Crystal & Symmetry & Method & net magnetic moment μ [μ_B/atom] \\
\hline
Cl$_5$LiSn$_2$ & P1 & HSEsol & 0.00 \\